{"compound": "gas-phase reaction NbBr3 → NbBr2 + Br", "method": "PBE0-D3(BJ)", "Nb-Br distance to the leaving ligand in the reactant [Å]": 2.427, "total Wiberg-Mayer bond order to the leaving ligand": 1.04, "relaxed force constant of the bond that breaks [N/m]": 181, "Bader charge on the leaving ligand in the reactant [e]": -0.54, "electronic dissociation energy to unrelaxed fragments [kJ/mol]": 386}
{"compound": "tetragonal (P42/nmc) HfO2 with uncompensated vacancies on 1.56% of the O sites", "system": "clamped to the polar phase's (001) plane at -2% biaxial strain, in its own lowest orientation, Hf32O63 cell", "method": "r2SCAN+rVV10", "volume per cation site [Å³]": 32.70, "mean in-plane stress (positive if tensile) [GPa]": -2.8}